DFT results

Q: What does DFT (PBEsol) give for a (001) thin film of nickel monosilicide (about 8 Å thick, with Pd for the outermost Ni)?
A: The electronic density of states near the Fermi level (within about 0.2 eV) is 0.420 states/eV per atom.